{"compound": "dolomite-type SrMgC₂O₆", "system": "+1% biaxial strain in the (0001) plane", "method": "r²SCAN", "E_strained − E_unstrained [meV per atom]": 1.390, "mean in-plane stress σ∥ (positive = tensile) [GPa]": 1.937}
{"compound": "tetragonal ScZr₂HgN", "space_group": "P4/mmm", "method": "SG4", "lowest optical-branch frequency at the BZ center (negative for an imaginary mode) [cm⁻¹]": 105.3}
{"compound": "trigonal RbYTe₂", "space_group": "P3̄m1", "method": "PBEsol", "directionally averaged hole effective mass (harmonic mean) [mₑ]": 0.314, "modulus of rigidity (Hill average) [GPa]": 16.76, "Young's modulus (Voigt–Reuss–Hill average) [GPa]": 42.31, "c11 [GPa]": 51.00, "c12 [GPa]": 19.49}
{"compound": "trigonal HfTi₃Si₂C₆", "space_group": "P3m1", "system": "+0.75% biaxial strain in the (0001) plane", "method": "PET-OMat-S (machine-learned potential)", "cell volume per atom [Å³ per atom]": 12.9}
{"compound": "hexagonal LaPd₂Ag₃", "space_group": "P6/mmm", "method": "r2SCAN+rVV10", "N(E) within ~0.2 eV of EF [states/eV per atom]": 0.292}
{"compound": "In2Al3As3P2", "space_group": "R3m", "method": "EV93", "calculated E_gap [eV]": 1.90}
{"compound": "beta-TiCu₃", "system": "-2% uniaxial strain along [010]", "method": "PBEsol", "cell volume per atom [Å³ per atom]": 12.3}
{"compound": "cubic LaSc₃S₄", "space_group": "Pm3̄m", "method": "HSE06", "N(E) within ~0.4 eV of EF [states/eV per atom]": 0.479, "modulus of rigidity (Hill average) [GPa]": 43.44, "Young's modulus (Voigt–Reuss–Hill average) [GPa]": 113.6, "maximum zone-centre phonon frequency ω_max of the modelled cell [cm⁻¹]": 387.1, "alloy formation enthalpy from the Fm3̄m parent compounds ScS and LaS [meV per atom]": 166.2, "νH": 0.307}
{"compound": "monoclinic CdAlSiN₃", "space_group": "P2₁", "method": "MS-B86bl", "ΔHf [eV per atom]": -0.75}
{"compound": "monoclinic CdHgZn₂Se₄", "space_group": "Cm", "method": "PBEsol", "polycrystalline shear wave velocity [km s⁻¹]": 1.773, "θD from the mean sound velocity [K]": 202.1}
{"compound": "rhombohedral InScO₃", "space_group": "R3c", "method": "PBEsol", "cell volume per atom [Å³ per atom]": 12.2}
{"compound": "β1-Cu3Al", "space_group": "Fm-3m", "system": "+2% uniaxial strain along [001]", "method": "HSE06", "calculated E_gap [eV]": 0.00}